{"compound": "a-InGaZnO (In:Ga:Zn = 1:3:6)", "system": "O atom (bonded to 1 Ga and 3 Zn; 3.94 Å from the defect) at interstitial H (charge -1; as a hydroxyl; nearest metals Zn at 2.4 Å, Zn at 2.4 Å, Zn at 2.6 Å, Zn at 2.7 Å and In at 2.7 Å)", "method": "LAK on r²SCAN geometries", "remark": "such values missed their lab check; a learned potential made the glass; it may ionize in a larger cell; metals trap two of the electrons, and in HSE06 such forms are almost never as stable as charge +1", "¹⁷O QCC (C_Q) [MHz]": 2.83}
{"compound": "bare Cu(111)", "system": "band of the up-and-down vibration of H bonded to three Cu (one mode per cell) at the reacting site after the step EtSH → SEt* + H* (EtSH dissociates at a bond to H), 0.9 nm² cell", "method": "r²SCAN+rVV10", "remark": "such values missed their lab check in r2SCAN+rVV10; the product may have lower forms", "harmonic wavenumber [1/cm]": 1104, "harmonic frequency with H replaced by D [1/cm]": 781}
{"compound": "gaseous NbHF4", "method": "ωB97X-D3(BJ)", "dipole moment μ [D]": 0.09}
{"compound": "amorphous In-Ga-Zn oxide (In:Ga:Zn = 1:1:2)", "system": "Zn atom (bonded to 4 O at 1.93 to 2.03 Å), defect-free, quenched sample 2", "method": "HSE06 on r²SCAN geometries", "remark": "such values missed their lab check; a learned potential made the glass", "nuclear quadrupole coupling constant C_Q of ⁶⁷Zn [MHz]": 18.4}
{"compound": "alpha-Al2O3", "system": "Al-site Si, defects of charge +1 at 1×10²⁰ cm⁻³, 300 K, single-mode relaxation time approximation, no scattering by free electrons or holes", "method": "r²SCAN + T-matrix and Boltzmann transport", "remark": "this method missed its lab check on dopants that give free carriers; the defect's scattering is probably a little low", "frequency at which the cumulative κL reaches 50% of its total [THz]": 4.8, "phonon mean free path Λ corresponding to a normalized cumulative thermal conductivity of 50% [nm]": 55}
{"compound": "Zn/Zr co-substituted wurtzite GaN with cation-site fractions of 16.7% Zn and 16.7% Zr", "system": "(0001) film, in-plane biaxial strain 0%, a single quasi-random Ga32Zn8Zr8N48 configuration", "method": "DFT-LDA", "remark": "not checked against measurements", "squared thickness-mode coupling factor k_t² [%]": 9.2}
{"compound": "amorphous In-Zn oxide (In:Zn = 2:1)", "system": "O atom (bonded to 4 In; 2.48 Å from the defect) at an O vacancy holding one H (charge -1; as H on metal; the missing O was bonded to 3 In; nearest metals In at 2.0 Å, In at 2.0 Å, In at 2.2 Å, In at 3.3 Å and In at 3.8 Å)", "method": "r2SCAN meta-GGA", "remark": "not checked against measurements; a learned potential made the glass; the structure isn't a minimum in HSE06; it may ionize in a larger cell; metals trap two of the electrons, and in HSE06 such forms are almost never as stable as charge +1; includes a lasting rearrangement of the glass; without the cell's charged background, about 0.2 eV higher per unit of positive charge; with the core hole its sign may differ", "O 1s binding energy shift in the initial-state approximation, relative to the O mean in the pristine film [eV]": 0.08, "initial-state O 1s core-level binding energy shift relative to the same atom in the defect-free structure [eV]": 0.20}
{"compound": "Ir(111), with a quarter layer of O in fcc hollows (2×2)", "system": "surface O atom (bonded to Ir, and to C of the adsorbate; 0.8 Å above the adsorbate-free surface's top heavy atom) beside intact adsorbed CF3COOH, coverage 0.98 per nm²", "method": "r²SCAN on r²SCAN+rVV10 geometries", "remark": "at best metastable, as a reacted form is lower; a bond of the surface opens", "net Bader charge of the oxygen atom in the ground state [e]": -1.08, "q_Bader(O) with the core hole (hole charge included) [e]": -0.69}